The neutral point defect V$_{\mathrm{P}}$ in La$_{2}$RuIrP$_{2}$O$_{2}$ (space group #115) (32-atom cell, from the pure elements) was studied in PBEsol, where its defect formation energy equals 3.7 eV.
The neutral point defect V$_{\mathrm{C}}$ (next to 6 Hf) in Hf$_{3}$TiC$_{2}$N$_{2}$ (space group #123) (32-atom cell, from the pure elements) was studied in TM (remark: doubtful: it includes the strain energy of another functional's geometry), where its defect formation energy equals 2.0 eV.
Within r²SCAN, the neutral point defect V$_{\mathrm{S}}$ (site 2 of 5) in Pb$_{7}$S$_{5}$SeTe (space group #44) (28-atom cell, from the pure elements) is found to have a defect formation energy of 2.5 eV.
Within HSE06+D3(BJ), a neutral Cl-on-Se antisite (site 3 of 3) in WSe6ICl6 (space group P-1) (28-atom cell, from the pure elements) (remark: doubtful: it includes the strain energy of another functional's geometry) is found to have a defect formation energy of -0.3 eV.
Within rVV10, the neutral point defect V$_{\mathrm{Al}}$ in Al$_{2}$Se$_{5}$ (space group #12) (42-atom cell, Se-rich) (remark: doubtful: the cell's symmetry or starting geometry may have kept it from a lower structure) is found to have a defect formation energy of 1.8 eV.
Within LDA, the neutral point defect Zn$_{\mathrm{Zr}}$ in ZrZn$_{3}$ (space group #194) (24-atom cell, Zn-rich) (remark: doubtful: it includes the strain energy of another functional's geometry) is found to have a defect formation energy of 1.1 eV.
The neutral point defect V$_{\mathrm{F}}$ (site 2 of 3) in ZnInF$_{5}$ (space group #15) (28-atom cell, from the pure elements) was studied in SevenNet-0 (machine-learned potential), where its defect formation energy equals 3.3 eV.
The neutral point defect V$_{\mathrm{Ba}}$ (site 2 of 2) in BaPdTe (space group #187) (36-atom cell, from the pure elements) was studied in rev-vdW-DF2 (remark: doubtful: it includes the strain energy of another functional's geometry), where its defect formation energy equals 3.2 eV.